Relaxed structures from a DFT study of interstitial O near the interface of amorphous Hf0.5Zr0.5O2 on amorphous SiO2

They can include metastable forms and reference structures, such as a clean host or a free molecule. Learned potentials proposed many of the starting structures, and made any amorphous part.

A periodic cell (Hf20O151Si35Zr20, charge +1, net moment 1 μB), relaxed in HSE06:
226
Lattice="11 0 0 0 11 0 0 0 24.4819" pbc="T T T"
O 7.046 3.719 0.075
Hf 8.018 7.378 0.124
Si 7.997 2.404 0.186
Zr 3.288 10.764 0.273
O 0.767 8.695 0.46
O 1.189 3.303 0.574
O 7.043 1.287 0.947
Hf 4.315 7.592 0.94
O 9.309 2.84 1.079
Zr 10.625 4.694 1.154
O 6.228 8.012 1.218
Hf 10.79 10.292 1.247
O 1.577 0.261 1.318
O 9.047 8.761 1.372
O 8.705 5.91 1.524
Zr 7.285 10.123 1.473
O 3.973 0.884 1.921
O 3.412 9.272 1.938
O 9.088 0.182 1.97
Zr 2.226 2.128 2.092
O 0.646 5.924 2.332
O 4.21 3.365 2.526
O 3.428 6.704 2.528
Hf 5.677 1.954 2.729
O 0.22 9.097 2.948
O 5.86 10.809 2.949
O 0.233 1.611 3.023
O 7.392 3.026 2.984
Hf 9.285 1.951 3.057
O 9.824 4.168 3.226
Hf 7.886 4.991 3.203
Hf 1.667 7.653 3.309
O 7.562 9.137 3.278
Zr 9.357 8.263 3.389
O 1.68 3.58 3.452
Zr 3.72 10.479 3.55
O 5.952 5.476 3.649
Zr 3.948 5.026 3.69
O 2.548 1.028 3.978
O 8.203 0.641 4.332
Zr 0.374 5.029 4.378
O 8.344 6.661 4.351
O 10.931 7.142 4.475
O 2.733 8.794 4.577
O 5.345 1.702 4.666
O 2.191 6.009 4.676
Zr 6.703 10.07 4.85
Hf 1.119 2.026 5.007
O 9.984 2.372 5.2
O 4.723 10.156 5.244
O 9.26 9.123 5.285
O 3.886 3.897 5.396
O 7.644 4.399 5.418
O 6.18 8.158 5.488
O 4.487 6.296 5.644
O 0.263 0.188 5.72
Zr 6.533 6.191 5.682
O 1.266 3.892 5.868
Zr 9.193 0.428 5.985
O 10.176 5.324 6.086
Hf 4.166 8.36 6.188
Zr 9.789 7.347 6.28
Hf 4.463 2.201 6.386
Zr 9.049 3.67 6.62
Hf 2.753 5.177 6.641
O 2.422 1.617 6.665
O 7.339 10.704 6.676
O 8.028 6.643 7.093
O 8.469 1.818 7.233
O 0.5 8.09 7.162
Zr 0.976 10.084 7.19
O 2.858 9.775 7.377
O 3.139 7.046 7.495
O 4.919 0.582 7.614
O 5.949 2.899 7.616
O 9.667 10.059 7.835
O 9.042 8.912 7.904
O 3.427 3.666 7.998
O 5.109 8.723 7.954
O 0.048 3.079 8.1
O 1.264 5.522 8.093
O 5.802 5.751 8.21
Zr 6.801 1.002 8.282
Zr 1.833 2.25 8.538
O 0.656 0.471 8.594
O 8.801 4.226 8.565
Hf 1.672 7.416 8.866
Hf 7.786 6.011 9.024
Hf 4.105 10.325 9.038
Hf 5.122 4.007 9.297
Zr 10.838 4.637 9.322
O 9.783 6.488 9.344
Hf 4.917 7.354 9.413
O 3.233 1.188 9.581
O 6.14 10.437 9.636
O 8.497 1.113 9.734
O 3.195 8.506 9.692
O 0.427 8.944 9.664
O 6.945 7.588 9.88
O 3.791 5.788 10.002
Zr 10.163 10.841 9.96
O 5.974 2.185 10.078
O 6.884 4.606 10.275
O 1.401 3.551 10.388
O 1.096 6.273 10.566
Hf 7.974 2.904 10.67
O 9.099 9.285 10.812
O 4 3.62 11.049
O 9.846 3.656 10.981
Zr 10.426 7.655 11.009
Zr 7.077 9.346 11.087
O 10.965 0.872 11.293
O 3.949 10.568 11.333
O 5.12 8.31 11.356
Hf 4.172 1.655 11.469
Hf 2.622 5.071 11.521
Hf 0.305 2.673 12.02
O 8.985 6.623 12.006
O 7.333 10.898 12.229
Si 4.203 9.289 12.289
O 2.392 1.908 12.455
O 7.834 2.427 12.527
O 0.385 7.849 12.682
O 5.415 1.558 12.964
Si 6.976 1.184 13.136
O 1.022 4.363 13.084
O 3.507 5.885 13.088
O 7.279 8.193 13.082
O 2.941 8.706 13.102
Si 8.411 7.042 13.432
O 5.244 9.719 13.483
O 0.337 1.93 13.877
Si 1.857 1.431 13.952
O 1.967 10.858 14.067
Si 0.078 7.604 14.24
Si 6.18 8.651 14.246
O 7.722 5.852 14.267
O 9.659 4.166 14.386
O 9.475 7.793 14.399
Si 4.335 6.026 14.464
O 5.368 7.297 14.498
Si 2.319 9.361 14.467
Si 0.25 4.574 14.554
O 7.404 0.895 14.661
O 5.075 4.599 14.697
O 0.447 6.15 14.789
O 2.803 2.147 15.016
O 0.987 8.663 15.031
Si 8.405 4.758 15.256
O 7.056 9.371 15.395
O 3.404 9.337 15.658
O 7.225 3.799 15.842
O 3.487 6.287 15.836
Si 7.653 10.846 15.844
O 0.72 3.885 15.93
Si 5.609 3.901 16.066
O 9.2 10.932 16.338
O 4.949 2.451 16.38
Si 3.402 1.999 16.508
O 9.112 5.461 16.52
O 3.103 0.518 17.041
O 0.305 1.447 16.952
O 6.82 0.263 17.151
Si 0.902 2.951 17.232
Si 3.363 9.945 17.155
O 5.077 4.819 17.308
Si 4.214 6.202 17.291
Si 10.004 0.67 17.547
O 2.503 2.927 17.485
O 5.329 7.344 17.547
O 4.765 9.824 17.863
Si 8.927 5.721 18.093
O 2.361 9.074 18.07
O 9.155 1.815 18.346
Si 6.174 10.368 18.308
O 3.106 6.485 18.434
O 7.611 6.542 18.358
O 0.17 3.469 18.585
O 10.187 6.561 18.619
Si 6.438 7.527 18.708
O 7.023 9.037 18.66
O 10.368 10.581 18.689
O 8.725 4.336 18.883
Si 2.596 7.87 19.138
Si 9.698 3.102 19.177
O 5.999 0.272 19.61
O 1.217 7.57 19.846
Si 10.672 7.234 19.992
O 5.889 7.139 20.184
Si 9.911 10.217 20.202
O 3.623 8.368 20.304
O 9.897 8.614 20.344
O 8.442 10.778 20.559
Si 7.032 0.513 20.803
O 9.679 2.865 20.793
O 7.209 2.098 20.931
O 10.45 6.183 21.212
Si 4.707 7.564 21.2
O 10.953 10.918 21.236
Si 8.365 2.861 21.747
O 3.939 6.289 21.834
O 7.818 4.33 22.115
O 6.337 10.971 22.145
O 5.376 8.513 22.355
Si 0.463 0.344 22.696
O 1.032 1.878 22.708
O 1.048 7.524 22.666
O 5.208 4.233 22.786
Si 10.664 6.622 22.755
O 2.61 4.12 22.919
Si 3.888 5.153 22.999
O 1.756 10.291 23.041
Si 6.103 9.739 23.122
O 8.55 2.071 23.171
Si 6.697 4.638 23.248
O 9.429 7.485 23.268
Si 1.97 2.822 23.65
Si 1.613 8.683 23.598
O 6.789 6.171 23.652
O 10.794 5.4 23.826
O 10.457 0.033 23.891
O 7.473 9.347 23.904
O 3.183 8.616 24.001
O 3.069 1.821 24.307
O 3.944 5.924 24.414
O 5.241 10.287 24.403

A periodic cell (Hf20O151Si35Zr20, charge +1, net moment 1 μB), relaxed in HSE06:
226
Lattice="11 0 0 0 11 0 0 0 24.4819" pbc="T T T"
O 7.07 3.708 0.082
Hf 8.018 7.361 0.129
Si 8.022 2.392 0.187
Zr 3.303 10.755 0.271
O 0.769 8.717 0.498
O 1.193 3.297 0.577
O 7.065 1.266 0.919
Hf 4.309 7.587 0.923
O 9.316 2.81 1.113
Zr 10.627 4.66 1.173
O 6.22 8.008 1.171
O 1.605 0.252 1.333
Hf 10.801 10.318 1.305
O 9.058 8.765 1.351
Zr 7.282 10.114 1.42
O 8.699 5.937 1.583
O 4.003 0.879 1.913
O 3.457 9.285 1.928
O 9.057 0.147 2.043
Zr 2.241 2.117 2.089
O 0.63 5.909 2.339
O 4.204 3.37 2.517
O 3.422 6.705 2.516
Hf 5.673 1.954 2.731
O 5.913 10.799 2.933
O 0.209 1.567 3.015
O 7.397 2.997 3.009
O 0.203 9.074 2.973
Hf 9.264 1.909 3.113
Hf 7.885 4.975 3.245
O 7.51 9.005 3.202
O 9.816 4.135 3.256
Hf 1.674 7.638 3.322
O 1.652 3.552 3.449
Zr 9.355 8.203 3.353
Zr 3.758 10.477 3.552
Zr 3.955 5.033 3.689
O 5.952 5.466 3.672
O 2.564 1.025 3.957
O 8.155 0.559 4.437
Zr 0.363 5.013 4.39
O 8.355 6.63 4.391
O 10.917 7.124 4.483
O 5.292 1.71 4.644
O 2.763 8.795 4.55
O 2.182 6.009 4.658
Zr 6.799 9.964 4.748
Hf 1.155 2.026 5.004
O 9.996 2.314 5.245
O 4.822 10.111 5.195
O 9.176 9.104 5.255
O 3.884 3.912 5.385
O 7.627 4.371 5.445
O 6.218 8.115 5.528
O 4.47 6.306 5.648
O 0.346 0.172 5.656
Zr 6.513 6.16 5.744
O 1.261 3.899 5.867
Zr 9.321 0.372 6.055
O 10.141 5.29 6.087
Hf 4.171 8.376 6.193
Zr 9.766 7.303 6.262
Hf 4.464 2.223 6.393
Zr 9.011 3.607 6.644
Hf 2.752 5.185 6.645
O 2.458 1.664 6.652
O 7.364 10.394 6.937
O 8.246 1.753 7.093
O 8.041 6.63 7.121
O 0.428 8.073 7.169
Zr 0.932 10.095 7.214
O 2.871 9.757 7.315
O 4.978 0.568 7.539
O 3.13 7.05 7.502
O 7.725 9.338 7.648
O 5.895 2.957 7.679
O 9.915 10.448 7.759
O 3.421 3.724 7.999
O 5.102 8.753 7.965
O 0.016 3.008 8.104
O 1.238 5.516 8.074
O 5.793 5.778 8.208
Zr 6.72 1.139 8.438
Zr 1.857 2.254 8.572
O 8.768 4.192 8.575
O 1.04 0.401 8.735
Hf 1.643 7.411 8.855
Hf 4.03 10.357 8.992
Hf 7.772 6.025 9.057
Hf 5.083 4.061 9.341
Zr 10.829 4.624 9.299
O 9.771 6.477 9.33
Hf 4.887 7.387 9.419
O 3.428 1.32 9.543
O 0.405 8.926 9.643
O 8.459 1.196 9.708
O 3.16 8.531 9.672
O 6.031 10.518 9.701
Zr 10.153 10.806 9.776
O 6.918 7.609 9.879
O 3.783 5.803 10.016
O 6.004 2.252 10.122
O 6.87 4.65 10.306
O 1.404 3.553 10.36
O 1.077 6.278 10.555
Hf 8.008 2.963 10.695
O 9.066 9.305 10.706
O 9.863 3.73 10.992
Zr 10.394 7.675 10.985
O 10.9 0.945 11.121
O 3.989 3.647 11.104
Zr 7.053 9.386 11.062
O 5.085 8.354 11.34
O 3.835 10.595 11.34
Hf 4.172 1.665 11.488
Hf 2.588 5.081 11.542
Hf 0.291 2.638 11.981
O 8.94 6.651 11.975
O 7.367 10.901 12.236
Si 4.154 9.318 12.276
O 2.369 1.893 12.437
O 7.879 2.437 12.541
O 0.348 7.871 12.66
O 5.453 1.565 12.953
Si 7.014 1.193 13.133
O 1.016 4.356 13.066
O 3.473 5.911 13.095
O 7.245 8.214 13.057
O 2.921 8.696 13.108
Si 8.374 7.06 13.408
O 5.211 9.75 13.462
O 0.305 1.898 13.837
Si 1.83 1.42 13.934
O 1.954 10.851 14.067
O 7.698 5.866 14.246
Si 0.047 7.613 14.217
Si 6.149 8.679 14.221
O 9.636 4.179 14.366
O 9.444 7.803 14.377
Si 0.229 4.579 14.523
Si 4.313 6.051 14.462
O 5.343 7.323 14.487
Si 2.296 9.353 14.468
O 7.429 0.908 14.663
O 5.055 4.624 14.687
O 0.422 6.156 14.755
O 2.772 2.148 14.995
O 0.956 8.661 15.022
Si 8.386 4.775 15.238
O 7.031 9.385 15.375
O 3.374 9.329 15.666
O 7.205 3.817 15.826
O 3.471 6.305 15.838
Si 7.644 10.848 15.84
O 0.694 3.881 15.899
Si 5.589 3.917 16.051
O 4.925 2.466 16.353
O 9.185 10.905 16.361
Si 3.38 2.007 16.485
O 9.095 5.477 16.504
O 0.283 1.446 16.939
O 3.09 0.526 17.027
O 6.794 0.272 17.134
Si 0.878 2.954 17.205
Si 3.341 9.952 17.156
O 5.061 4.827 17.3
Si 4.203 6.212 17.289
O 2.478 2.934 17.46
O 5.323 7.351 17.541
Si 9.994 0.663 17.553
O 4.744 9.831 17.863
Si 8.918 5.726 18.081
O 2.343 9.088 18.084
O 9.136 1.81 18.341
Si 6.154 10.383 18.296
O 3.097 6.496 18.434
O 7.616 6.567 18.353
O 0.144 3.478 18.556
O 10.187 6.544 18.626
Si 6.433 7.54 18.7
O 7.006 9.054 18.655
O 10.378 10.593 18.71
O 8.699 4.336 18.86
Si 2.585 7.878 19.143
Si 9.678 3.107 19.157
O 5.988 0.297 19.593
O 1.209 7.571 19.858
Si 10.665 7.225 19.997
O 5.886 7.143 20.175
Si 9.899 10.21 20.211
O 3.614 8.364 20.312
O 9.886 8.605 20.341
O 8.424 10.767 20.546
Si 7.021 0.511 20.791
O 9.673 2.874 20.774
O 7.208 2.091 20.948
O 10.456 6.174 21.222
Si 4.702 7.549 21.194
O 10.912 10.905 21.278
Si 8.373 2.86 21.744
O 3.946 6.263 21.818
O 7.814 4.324 22.113
O 6.317 10.948 22.121
O 5.367 8.487 22.362
Si 0.439 0.341 22.729
O 1.017 1.871 22.721
O 1.038 7.511 22.707
O 5.208 4.212 22.805
Si 10.655 6.606 22.769
O 2.606 4.106 22.912
Si 3.887 5.137 22.993
Si 6.103 9.721 23.104
O 1.734 10.288 23.057
O 8.587 2.081 23.17
Si 6.7 4.62 23.255
O 9.418 7.474 23.265
Si 1.595 8.685 23.624
Si 1.967 2.814 23.651
O 6.792 6.151 23.662
O 10.764 5.383 23.846
O 10.452 0.049 23.947
O 7.482 9.336 23.875
O 3.173 8.619 24.001
O 3.068 1.815 24.309
O 3.931 5.918 24.402
O 5.258 10.283 24.392

A periodic cell (Hf20O151Si35Zr20), relaxed in HSE06:
226
Lattice="11 0 0 0 11 0 0 0 24.4819" pbc="T T T"
O 7.119 3.717 0.108
Hf 7.962 7.448 0.08
Si 8.061 2.389 0.212
Zr 3.256 10.727 0.34
O 0.821 8.71 0.396
O 1.228 3.276 0.533
O 7.112 1.26 0.961
Hf 4.319 7.582 0.959
O 9.364 2.823 1.1
Zr 10.732 4.593 1.111
O 6.215 8.079 1.213
O 9.079 8.848 1.215
Hf 10.818 10.267 1.206
O 1.536 0.316 1.392
Zr 7.385 10.153 1.536
O 8.619 6.241 1.745
O 3.419 9.273 1.94
O 9.212 0.241 2.021
O 4 0.847 1.974
Zr 2.332 2.193 2.148
O 0.643 5.938 2.191
O 4.339 3.31 2.486
O 3.432 6.699 2.532
Hf 5.738 1.904 2.777
O 0.207 8.957 2.82
O 7.444 3.003 3.02
O 5.919 10.735 2.964
Zr 9.374 7.939 3.062
O 0.336 1.927 3.168
Hf 9.302 1.957 3.167
O 1.999 3.91 3.186
O 9.815 4.214 3.172
Hf 7.834 5.001 3.312
Hf 1.68 7.615 3.302
O 7.762 9.114 3.291
Zr 3.721 10.481 3.602
Zr 3.871 4.96 3.66
O 5.925 5.471 3.679
O 2.555 1.075 4.026
Zr 0.43 4.941 4.28
O 10.924 6.973 4.325
O 8.21 0.621 4.381
O 8.319 6.676 4.441
O 2.713 8.813 4.548
O 5.313 1.667 4.675
O 2.171 6.025 4.696
O 9.773 8.976 4.948
Zr 6.753 10.038 4.877
Hf 1.062 1.867 5.157
O 9.933 2.359 5.285
O 4.721 10.146 5.265
O 3.908 3.908 5.403
O 7.623 4.414 5.426
O 6.113 8.134 5.497
O 1.298 3.809 5.731
O 4.42 6.314 5.677
O 0.203 0.166 5.829
Zr 6.453 6.194 5.763
O 8.673 9.254 5.804
O 10.216 5.268 6.029
Zr 9.764 7.246 6.126
Zr 9.09 0.471 6.211
Hf 4.09 8.379 6.21
Hf 4.418 2.193 6.406
Hf 2.738 5.17 6.637
O 2.421 1.628 6.732
Zr 9.035 3.698 6.652
O 7.135 10.842 6.722
O 8.041 6.635 7.111
O 0.356 8.001 7.169
O 8.314 1.934 7.301
O 2.687 9.684 7.436
Zr 0.721 10.032 7.383
O 3.134 7.011 7.546
O 4.796 0.584 7.644
O 5.852 2.909 7.666
O 9.722 10.445 7.896
O 3.386 3.707 8.01
O 5.031 8.768 7.966
O 0.021 3.068 8.087
O 1.22 5.503 8.069
O 5.783 5.78 8.176
Zr 6.678 1.031 8.347
Zr 1.81 2.239 8.62
O 8.79 4.26 8.597
O 0.874 0.453 8.82
Hf 1.622 7.403 8.834
Hf 7.764 6.048 9.034
Hf 3.95 10.333 9.038
Hf 5.06 4.035 9.332
Zr 10.81 4.644 9.333
O 9.754 6.491 9.394
Hf 4.864 7.375 9.407
O 3.305 1.274 9.628
O 0.378 8.938 9.6
O 3.138 8.475 9.74
O 6.013 10.464 9.692
O 8.371 1.169 9.772
O 6.899 7.634 9.856
Zr 10.031 10.866 9.865
O 3.798 5.777 10.027
O 5.919 2.244 10.148
O 6.839 4.654 10.274
O 1.364 3.558 10.399
O 1.076 6.285 10.556
Hf 7.942 2.955 10.684
O 9.032 9.291 10.761
O 9.816 3.707 11.005
Zr 10.39 7.699 10.987
O 3.951 3.64 11.115
Zr 7.008 9.374 11.08
O 10.812 0.937 11.263
O 5.077 8.317 11.376
O 3.846 10.574 11.368
Hf 4.163 1.667 11.494
Hf 2.581 5.086 11.541
Hf 0.255 2.655 12.015
O 8.964 6.65 12.007
O 7.324 10.904 12.25
Si 4.149 9.293 12.298
O 2.346 1.891 12.457
O 7.806 2.459 12.542
O 0.348 7.891 12.675
O 5.404 1.551 13.005
Si 6.97 1.2 13.138
O 1.017 4.376 13.084
O 3.474 5.914 13.106
O 7.244 8.203 13.079
O 2.908 8.7 13.14
Si 8.385 7.064 13.428
O 5.202 9.729 13.488
O 0.307 1.947 13.897
Si 1.822 1.435 13.953
O 1.924 10.863 14.108
Si 0.044 7.624 14.228
Si 6.152 8.668 14.239
O 7.707 5.866 14.266
O 9.643 4.169 14.38
O 9.442 7.818 14.403
Si 0.235 4.586 14.536
Si 4.311 6.047 14.469
O 5.349 7.312 14.52
Si 2.284 9.366 14.492
O 7.421 0.919 14.663
O 5.053 4.618 14.699
O 0.405 6.165 14.771
O 2.782 2.146 15.016
O 0.953 8.661 15.051
Si 8.391 4.765 15.242
O 7.037 9.388 15.386
O 3.369 9.342 15.687
O 7.209 3.808 15.832
Si 7.65 10.857 15.83
O 0.709 3.915 15.925
O 3.47 6.297 15.85
Si 5.595 3.914 16.058
O 9.195 10.935 16.338
O 4.934 2.465 16.377
Si 3.388 2.009 16.502
O 9.097 5.456 16.516
O 0.296 1.468 16.94
O 6.814 0.275 17.136
O 3.098 0.534 17.063
Si 0.894 2.973 17.216
Si 3.352 9.959 17.177
O 5.077 4.832 17.309
Si 4.213 6.212 17.294
Si 10.004 0.68 17.536
O 2.493 2.945 17.476
O 5.326 7.359 17.544
O 4.76 9.839 17.878
Si 8.921 5.721 18.086
O 2.363 9.09 18.11
Si 6.177 10.385 18.297
O 9.16 1.819 18.354
O 3.114 6.492 18.448
O 7.612 6.553 18.353
O 0.166 3.487 18.574
O 10.185 6.562 18.605
Si 6.439 7.54 18.7
O 7.023 9.051 18.654
O 10.382 10.582 18.666
O 8.721 4.341 18.889
Si 9.703 3.111 19.178
Si 2.598 7.87 19.158
O 6.028 0.309 19.587
O 1.213 7.554 19.85
Si 10.664 7.229 19.982
O 5.893 7.147 20.173
Si 9.932 10.22 20.18
O 3.613 8.35 20.34
O 9.9 8.617 20.325
O 8.469 10.793 20.543
Si 7.061 0.533 20.783
O 9.711 2.878 20.796
O 7.251 2.116 20.927
O 10.425 6.177 21.196
Si 4.726 7.558 21.213
O 10.995 10.91 21.197
Si 8.404 2.863 21.761
O 3.996 6.264 21.853
O 7.854 4.33 22.136
O 6.349 10.992 22.108
O 5.408 8.523 22.34
Si 0.52 0.314 22.66
O 1.118 1.838 22.673
Si 10.644 6.599 22.746
O 1.054 7.466 22.653
O 5.252 4.194 22.814
O 2.666 4.085 22.913
Si 3.937 5.126 23.02
O 1.804 10.252 22.989
Si 6.071 9.79 23.108
O 8.587 2.068 23.179
Si 6.735 4.612 23.278
O 9.418 7.475 23.254
Si 1.66 8.644 23.543
Si 2.037 2.777 23.639
O 6.795 6.147 23.675
O 10.502 0.022 23.844
O 10.732 5.354 23.796
O 7.432 9.402 23.905
O 3.215 8.557 23.983
O 3.112 1.798 24.349
O 5.156 10.366 24.312
O 3.981 5.892 24.434

A periodic cell (Hf20O151Si35Zr20), relaxed in HSE06:
226
Lattice="11 0 0 0 11 0 0 0 24.4819" pbc="T T T"
O 7.043 3.696 0.06
Hf 8.027 7.372 0.131
Si 7.985 2.366 0.182
Zr 3.326 10.781 0.203
O 1.231 3.269 0.55
O 0.744 8.774 0.536
O 7.009 1.238 0.882
Hf 4.308 7.597 0.916
O 9.313 2.791 1.056
Zr 10.626 4.621 1.128
O 6.227 7.979 1.234
O 1.675 0.239 1.293
O 8.982 8.723 1.433
Hf 10.818 10.431 1.404
O 8.733 5.85 1.451
Zr 7.25 10.097 1.496
O 3.971 0.917 1.878
O 3.456 9.266 1.884
O 8.992 0.152 2.01
Zr 2.2 2.095 2.09
O 0.652 5.848 2.315
O 3.432 6.696 2.506
O 4.153 3.385 2.578
Hf 5.631 1.959 2.73
O 0.149 1.355 2.845
O 7.36 3.001 2.822
O 5.811 10.833 2.937
O 0.182 9.094 2.994
Hf 9.254 1.901 3.114
Hf 7.893 4.946 3.089
O 9.808 4.113 3.179
Hf 1.614 7.598 3.284
Zr 9.307 8.282 3.439
O 7.514 9.178 3.365
O 1.487 3.424 3.469
Zr 3.674 10.444 3.5
Zr 3.996 5.079 3.731
O 6.003 5.422 3.718
O 2.533 1.014 3.941
O 8.268 6.603 4.318
O 8.191 0.64 4.392
Zr 0.333 4.968 4.377
O 10.886 7.086 4.441
O 2.722 8.746 4.506
O 2.164 5.959 4.637
O 5.401 1.724 4.695
Zr 6.625 10.227 4.87
Hf 1.161 1.974 5.066
O 7.992 3.93 5.075
O 10.089 2.282 5.188
O 4.616 10.223 5.23
O 9.304 9.081 5.339
O 3.863 3.904 5.397
O 6.116 8.299 5.512
O 4.489 6.36 5.59
Zr 6.547 6.389 5.627
O 0.334 0.138 5.731
O 1.235 3.894 5.889
Zr 9.236 0.329 6.095
O 10.138 5.338 6.095
O 7.389 4.5 6.24
Hf 4.097 8.422 6.203
Zr 9.846 7.337 6.323
Hf 4.473 2.219 6.419
O 2.451 1.673 6.681
Zr 9.248 3.56 6.742
Hf 2.729 5.172 6.65
O 7.305 10.69 6.716
O 8.026 6.926 7.122
O 8.443 1.81 7.227
O 0.498 8.037 7.213
Zr 0.86 10.084 7.304
O 2.812 9.745 7.402
O 3.109 7.04 7.47
O 4.904 0.547 7.583
O 5.897 2.846 7.729
O 9.826 10.326 7.813
O 3.438 3.716 8.002
O 5.079 8.724 7.974
O 0.005 3.076 8.1
O 1.26 5.494 8.124
O 5.783 5.787 8.247
Zr 6.789 0.98 8.296
Zr 1.856 2.273 8.601
O 0.91 0.486 8.748
O 8.835 4.254 8.654
Hf 1.693 7.398 8.895
Hf 7.773 6.039 8.966
Hf 4.051 10.34 9.018
Hf 5.113 4.022 9.34
O 9.78 6.523 9.336
Zr 10.821 4.667 9.381
Hf 4.922 7.369 9.442
O 3.355 1.287 9.577
O 8.437 1.157 9.728
O 3.194 8.507 9.722
O 0.443 8.931 9.656
O 6.102 10.443 9.655
Zr 10.102 10.834 9.8
O 6.955 7.584 9.91
O 3.745 5.823 10.022
O 5.969 2.217 10.181
O 6.877 4.638 10.274
O 1.402 3.542 10.386
O 1.06 6.263 10.595
Hf 7.977 2.942 10.672
O 9.072 9.302 10.736
O 9.858 3.692 11.029
Zr 10.408 7.698 10.991
O 3.994 3.655 11.103
Zr 7.066 9.366 11.082
O 10.87 0.909 11.2
O 3.922 10.594 11.346
O 5.122 8.331 11.382
Hf 4.227 1.677 11.48
Hf 2.598 5.076 11.553
Hf 0.297 2.616 11.999
O 8.988 6.654 12.019
Si 4.191 9.314 12.293
O 7.334 10.898 12.252
O 2.393 1.89 12.442
O 7.854 2.438 12.535
O 0.363 7.903 12.676
O 5.436 1.566 13.014
Si 7.002 1.198 13.147
O 1.03 4.35 13.082
O 3.492 5.909 13.111
O 7.272 8.213 13.096
O 2.933 8.712 13.104
Si 8.406 7.064 13.44
O 5.222 9.739 13.503
Si 1.865 1.434 13.939
O 0.338 1.91 13.872
O 1.978 10.864 14.097
Si 0.067 7.619 14.227
O 7.722 5.869 14.275
Si 6.17 8.673 14.251
O 9.652 4.168 14.389
O 9.467 7.81 14.417
Si 0.246 4.574 14.532
Si 4.329 6.048 14.475
O 5.364 7.315 14.517
Si 2.313 9.36 14.469
O 7.45 0.909 14.674
O 5.073 4.622 14.71
O 0.435 6.155 14.755
O 2.802 2.168 15.006
O 0.984 8.659 15.038
Si 8.407 4.772 15.257
O 7.043 9.389 15.408
O 3.395 9.325 15.665
O 7.223 3.822 15.856
O 0.711 3.895 15.921
O 3.481 6.3 15.851
Si 7.66 10.856 15.856
Si 5.606 3.92 16.074
O 4.944 2.47 16.385
O 9.202 10.911 16.377
Si 3.396 2.014 16.495
O 9.124 5.473 16.519
O 3.103 0.53 17.026
O 0.297 1.453 16.96
Si 3.358 9.957 17.148
O 6.822 0.286 17.16
Si 0.892 2.962 17.222
O 5.072 4.833 17.321
Si 4.209 6.216 17.302
O 2.493 2.935 17.478
Si 10.002 0.677 17.568
O 5.327 7.355 17.555
O 4.766 9.834 17.841
Si 8.94 5.742 18.089
O 2.36 9.101 18.081
O 9.14 1.834 18.336
O 7.632 6.58 18.342
Si 6.164 10.387 18.306
O 3.098 6.506 18.442
O 0.158 3.483 18.575
O 10.205 6.571 18.625
Si 6.444 7.543 18.707
O 7.014 9.057 18.666
O 10.379 10.619 18.738
O 8.72 4.361 18.882
Si 2.599 7.896 19.146
Si 9.686 3.119 19.17
O 5.962 0.283 19.611
O 1.22 7.611 19.866
Si 10.679 7.249 20.002
O 5.902 7.139 20.18
Si 9.882 10.224 20.232
O 3.643 8.384 20.298
O 9.879 8.617 20.344
O 8.398 10.768 20.541
Si 7 0.517 20.805
O 9.66 2.87 20.782
O 7.189 2.101 20.924
O 10.479 6.187 21.213
Si 4.714 7.561 21.194
O 10.866 10.911 21.321
Si 8.35 2.86 21.743
O 3.937 6.281 21.8
O 7.807 4.332 22.106
O 6.314 10.959 22.145
O 5.385 8.495 22.356
O 0.993 1.891 22.695
O 1.025 7.539 22.732
Si 0.417 0.36 22.762
O 5.202 4.234 22.776
Si 10.669 6.601 22.768
O 2.603 4.119 22.875
Si 3.88 5.152 22.975
Si 6.126 9.716 23.121
O 1.714 10.304 23.057
O 8.537 2.058 23.151
Si 6.691 4.632 23.251
O 9.421 7.451 23.264
Si 1.986 2.809 23.605
O 6.776 6.161 23.669
Si 1.565 8.714 23.663
O 10.806 5.356 23.804
O 7.494 9.323 23.89
O 10.462 0.097 24.008
O 3.156 8.628 23.982
O 3.11 1.79 24.174
O 3.917 5.928 24.383
O 5.27 10.232 24.415
